DFT results

According to PBEsol, the (110) surface plane of Au3Bi2Sn2 (C2/m, #12) (4.0 Å film) has a calculated energy gap of 0.00 eV. According to PBEsol, a neutral Li interstitial in ordered Ge2.5Si2.5C (P1, #1) (48-atom cell, from the pure elements) (remark: doubtful: a reported test of magnetic order or of stability may not show what is said of it) has a formation enthalpy of -0.98 eV. At the optB88-vdW+U+SOC level, F5KMnRb (Pmmm, #47) shows a magnetic moment of 0.50 Bohr magnetons per atom. According to HSE12s, Ti at the In position (site 2 of 5) in AlAs4In5P2 (P3m1, #156) (20% Ti) has a calculated E_gap (HOMO-LUMO) of 0.000 eV, a total spin moment per cell of 1 μ_B and a highest spin moment of any atom of 0.994 μ_B. According to PBEsol, ordered MnP0.25Sb0.75 (Pm, #6) has a density of states within about 0.4 eV of the Fermi energy of 0.677 states/eV per atom, a near-EF spin polarization of -34.69 % and a highest spin moment of any atom of 2.216 μ_B. At the HISS level, a neutral Ag vacancy defect (next to 5 Ag, 2 Sc and 3 Y) in Ag4ScY (Cmmm, #65) (36-atom cell) shows a density of states within about 0.4 eV of the Fermi energy of 0.345 states/eV per atom. At the HSE06 level, Ni3Ag7Cu2Sn4 (Pm) shows a density of states within about 0.4 eV of the Fermi energy of 0.315 states/eV per atom. At the AM05 level, the (100) surface plane of NiPt2Zn (I4/mmm, #139) (3.9 Å film) (remark: doubtful: it includes the strain energy of another functional's geometry) shows an E_surf of 2.33 J m-2.